Simulation summary

r2SCAN+rVV10 gives the reaction OH* + BuSH → SBu* + H2O (BuSH = butanethiol) on (-111) facet of monoclinic HfO2 bearing 2.3 terminal and 2.3 bridging hydroxyl (OH) groups per square nanometer (1.31 nm² supercell) (remark: not checked against measurements) a reaction energy before product desorption, relative to the separated reactants of -1.17 eV, an energy of the separated products relative to the separated reactants of -0.05 eV and an E_des of the gaseous product of 1.11 eV. ωB97M-V//r2SCAN+rVV10 predicts that the reaction O-H* + Mo(MeCp)(CO)2(NO) → O-Mo(CO)2(NO)* + MeCpH (Mo(MeCp)(CO)2(NO) = dicarbonyl(methylcyclopentadienyl)(nitrosyl)molybdenum) at a full inhibitor layer of bis(dimethylamino)dimethylsilane (bound by SiMe2(NMe2)2 + H* → SiC4H12N* + C2H7N; 2.1 per nm²) on amorphous SiO2 with 4.1 OH/nm² (1.45 nm² supercell) (remark: not checked against measurements; from a constrained structure, not a true saddle; one patch of a glass that a learned potential made; the slab has a lower form) has a saddle-point energy relative to the isolated reactants of 0.95 eV, a barrier height measured from the adsorbed state of 1.80 eV and a ΔE‡ shift of the TS level by the inhibitor (inhibited − uninhibited, best site on each) of 0.22 eV. transition-state theory on optB88-vdW//r2SCAN+rVV10 gives MoO2Cl2 adsorbed on a full inhibitor layer of phenylphosphonic acid (bound by PhPO3H2 → PC6H6O3* + ½ H2; 2.0 per nm²) on clean Mo(110) surface (at a gas pressure of 10 Pa, in a 1.54 nm² simulation cell) (remark: not checked against measurements; with estimated vibrations) a base-10 logarithm of the equilibrium fractional coverage of the intact adsorbate at 400 °C, without reactions of 0.0. transition-state theory on rev-vdW-DF2//r2SCAN+rVV10 (no better than guessing on published processes) gives the initial uptake of bis(ethylcyclopentadienyl)ruthenium with no inhibitor on bare NiAl(110) versus methylated amorphous SiO2 (a model of SiOCH), with 2.8 Si-CH3 and 1.4 OH per nm² (at 10 Pa precursor) (remark: this method missed its lab check on sticking probabilities; first steps on ideal surfaces, not a film's selectivity; one patch of a glass that a learned potential made; the slab may have a lower form; this approach missed its lab check on selectivity; uptake on NiAl(110) may be too high; uptake on SiOCH may be too high) a lg of the uptake rate on NiAl(110) relative to that on SiOCH, at 250 °C of 13.9 and a lg of the uptake rate on NiAl(110) relative to that on SiOCH, at 350 °C of 11.1. transition-state theory on optB88-vdW//r2SCAN+rVV10 predicts that the reaction Ru(dmbd)(CO)3 → Ru(dmbd)(CO)2* + CO* (Ru(dmbd)(CO)3 = tricarbonyl(2,3-dimethylbutadiene)ruthenium) on bare NiAl(110) slab (at a gas pressure of 10 Pa, in a 0.92 nm² simulation cell) (remark: r2SCAN+rVV10 missed its lab check on sticking probabilities; a higher saddle may lie on the way) has a log10 kr (reverse reaction, kr in s⁻¹) at 250 °C of 5.3. r2SCAN+rVV10 gives the reaction Rh(acac)3 → C15H20O6Rh* + H* (by C-H scission; Rh(acac)3 = tris(acetylacetonato)rhodium) on clean Ru(0001) surface (1.57 nm² supercell) (remark: this method missed its lab check on barriers; crowded by its periodic images; the adsorbed molecule has a nearly broken bond) a barrier height measured from the adsorbed state of 1.07 eV. r2SCAN+rVV10 predicts that the reaction Hf(NMe2)4 → Hf(NMe2)3* + NMe2* (Hf(NMe2)4 = tetrakis(dimethylamido)hafnium) at a full inhibitor layer of (dimethylamino)trimethylsilane (bound by SiMe3(NMe2) + H* → SiC3H9* + C2H7N; 2.8 per nm²), less one molecule per cell, on wurtzite ZnO(0001) surface hydroxylated with 5.6 OH/nm² at bridging sites (1.44 nm² supercell) (remark: not checked against measurements; a lower path may exist; a surface atom is drawn up, over an unknown barrier; from a constrained structure, not a true saddle; the polar slab has an unscreened field; the top may be a constrained point on the way into the layer) has a saddle-point energy relative to the isolated reactants of -0.30 eV and a ΔE‡ shift of the TS level by the inhibitor (inhibited − uninhibited, best site on each) of 2.72 eV. transition-state theory on optB88-vdW//r2SCAN+rVV10 gives the reaction MoF6 → MoF5* + F* at a full inhibitor layer of ethanol (bound by EtOH → C2H5O* + ½ H2; 6.7 per nm²) on clean W(110) surface (at a gas pressure of 10 Pa, in a 1.48 nm² simulation cell) (remark: not checked against measurements; from a constrained structure, not a true saddle; the rate leaves out the wait in a deeper state, so may be far too fast; the top may be a constrained point on the way into the layer; with estimated vibrations) a log10 kr (reverse reaction, kr in s⁻¹) at 400 °C of 3.3 and a base-10 logarithm of the reactive sticking coefficient, 400 °C of -0.4. transition-state theory on HSE06-D3(BJ)//r2SCAN+rVV10 gives the reaction [C9H21NO3Si]H* + Hf(NMe2)4 → [C9H21NO3Si]Hf(NMe2)3* + HNMe2 (Hf(NMe2)4 = tetrakis(dimethylamido)hafnium) at a full inhibitor layer of (3-aminopropyl)triethoxysilane (bound by APTES → SiC9H22NO3* + H*; 1.7 per nm²), less one molecule per cell, on a-Si3N4 slab terminated by NH2 (4.3 nm⁻²) and NH (4.3 nm⁻²) (at a gas pressure of 10 Pa, in a 1.16 nm² simulation cell) (remark: not checked against measurements; its edge-sharing tetrahedra may be unusually reactive; one patch of a glass that a learned potential made; the slab has a lower form; with estimated vibrations) a log10 of the site-normalised net rate (s⁻¹) at 150 °C, parallel reactions not considered of -15.6, a log10 of the site-normalised net rate (s⁻¹) at 250 °C, parallel reactions not considered of -14.2 and a log10 of the site-normalised net rate (s⁻¹) at 350 °C, parallel reactions not considered of -13.2. r2SCAN+rVV10 gives the reaction MoO2Cl2 → MoO2Cl* + Cl* at a full inhibitor layer of 3-hexyne (bound by hexyne + H* → C6H11*; 2.8 per nm²), less one molecule per cell, on wz-CoO(0001) with 5.7 bridging OH nm⁻², as a model of the native oxide on cobalt (1.40 nm² supercell) (remark: not checked against measurements; a lower path may exist; a surface atom is drawn up, over an unknown barrier; the reference layer relaxed to a lower form; the top may be a constrained point on the way into the layer) a saddle-point energy relative to the isolated reactants of -0.12 eV and a ΔE‡ shift of the TS level by the inhibitor (inhibited − uninhibited, best site on each) of 2.35 eV. transition-state theory on r2SCAN+rVV10 predicts that H2O adsorbed on a full inhibitor layer of acetylacetone (enol) (bound by Hacac + OH* → C5H7O2* + H2O; 2.5 per nm²) on model Ru native oxide: disordered RuO2 overlayer on Ru(0001), 3.8 OH per nm² (1.57 nm² supercell) (remark: this method missed its lab check on layers' densities and losses; one patch of a glass that a learned potential made) has an activation energy for molecular desorption from the Arrhenius equation at 250 °C of 1.16 eV, a log10 of the desorption prefactor of the molecularly adsorbed species in s⁻¹ at 250 °C of 17.1, a log10(k_des/s⁻¹) for molecular desorption at 150 °C of 3.2, a log10(k_des/s⁻¹) for molecular desorption at 250 °C of 5.8, a log10(k_des/s⁻¹) for molecular desorption at 350 °C of 7.6 and a log10(k_des/s⁻¹) for molecular desorption at 450 °C of 8.9. transition-state theory on optB88-vdW//r2SCAN+rVV10 predicts that MoCl5 adsorbed on a full inhibitor layer of imidazole (bound by imidazole → C3H3N2* + ½ H2; 3.9 per nm²), less one molecule per cell, on bare TiN(100) slab (1.78 nm² supercell) (remark: not checked against measurements; the inhibitors move aside, over an unknown barrier; with estimated vibrations) has an activation energy for molecular desorption from the Arrhenius equation at 400 °C of 4.24 eV, a log10(k_des/s⁻¹) for molecular desorption at 250 °C of -21.6, a log10(k_des/s⁻¹) for molecular desorption at 400 °C of -12.5 and a log10(k_des/s⁻¹) for molecular desorption at 550 °C of -6.7.